{"compound": "B-decorated Σ5 (310)[001] symmetric tilt grain boundary in bcc W", "system": "interstitial solute, 6.3×10¹⁴ atoms/cm²", "method": "r2SCAN", "remark": "the solute changed the boundary's structure", "nearest-neighbour B–W spacing (minimum) [angstrom]": 2.33, "q_Bader(B solute) [e]": -1.14, "additional expansion perpendicular to the boundary plane vs. the clean boundary [angstrom]": 0.13}